According to hybrid DFT (HSE06), PtIrScAg (F-43m) has a density of states within about 0.2 eV of the Fermi level of 0.399 states/eV per atom and a mean Fermi velocity of 7.027 10⁵ m/s.